Calculated properties

| formula | symmetry | system | lab value | method | computed band gap [eV] |
|---|---|---|---|---|---|
| scheelite-type HfSiO4 | I41/a | (001) surface, 5.3 Å film | bulk HfSiO4 (amorphous): band gap = 6.0 eV | RPBE | 4.46 |
| C11b Cr₂Al | - | - | - | DFT-PBEsol | 0.00 |